First-principles data

Q: What does r2SCAN give for orthorhombic CuAlSeS (space group I2<sub>1</sub>2<sub>1</sub>2<sub>1</sub>) (elements: S and Se)?
A: The formation energy E<sub>f</sub> of the most favorable S–Se swap defect is -0.03 eV.